Computed values

Task: estimate the r2SCAN+rVV10 result for TaLaBa2O6 in #148 (remark: without LO-TO splitting).
Answer: highest-frequency Γ mode without LO–TO splitting 793 cm^-1